1. 3C-SiC (space group #216), Ba(C) center: DFT-r2SCAN distance from the Ba atom to its nearest neighbour, Si (charge +1) 2.78 Å, displacement of the Ba atom from the lattice site (charge +1) 0.04 Å
2. zinc-blende Ge₀.₅Si₀.₅, Ba(Ge) center: DFT-r2SCAN distance from the Ba atom to its nearest neighbour, Si (charge 0) 2.85 Å, displacement of the Ba atom from the lattice site (charge 0) 1.28 Å, distance from the Ba atom to its nearest neighbour, Si (charge -1) 3.05 Å, displacement of the Ba atom from the lattice site (charge -1) 1.25 Å, distance from the Ba atom to its nearest neighbour, Si (charge -2) 3.06 Å, displacement of the Ba atom from the lattice site (charge -2) 1.24 Å